MoB2O6 [Pmn21] by DFT (r2SCAN) -> mean atomic volume 12.0 A^3/atom